Calculated properties

With DFT (PBEsol), we obtain for ZnNiPt2 [Cmmm, #65] a formation energy of -0.33 eV per atom. With DFT (PBEsol), we obtain for SbInS3 [P21/m, #11] a formation energy of -0.44 eV per atom. With r2SCAN meta-GGA, we obtain for half-Heusler LiCaP [F-43m] a formation energy of -1.11 eV per atom. With r2SCAN meta-GGA, we obtain for Sc2ZrTiAg8 [I4/mmm] a formation energy of -0.16 eV per atom. Calculations on In4P3As [P3m1, #156] with DFT (PBEsol) yield a formation energy of -0.19 eV per atom. Calculations on rhombohedral MoB2 with HSE06 hybrid DFT yield a formation energy of -0.47 eV per atom. Experiment gives MoB2 (hexagonal, P6/mmm) a formation enthalpy of -96.3 kJ/mol (298 K). Calculations on RbAu3S2 [P-3m1] with DFT (PBEsol) yield a formation energy of -0.42 eV per atom. Calculations on Al9Cu2Sr [P6/mmm, #191] with MACE-MPA-0 (machine-learned potential) yield a formation energy of -0.14 eV per atom. Calculations on MgPtH4 [Immm] with SevenNet-0 (machine-learned potential) (remark: doubtful: it relaxed to a cell whose proportions differ from the given one's by over 8%) yield a formation energy of -0.28 eV per atom. Calculations on Pt2ZrMgSr [I-4m2, #119] with BLYP yield a formation energy of -1.04 eV per atom. Calculations on FeSi2 [Fm-3m] with HSE06 hybrid DFT yield a formation energy of 0.22 eV per atom. In the lab, FeSi2 (Cmce) shows a formation enthalpy of -18.6 kcal/mol (298 K). With HSE06 hybrid DFT, we obtain for Tl3VO4 [Imm2] a formation energy of -1.54 eV per atom.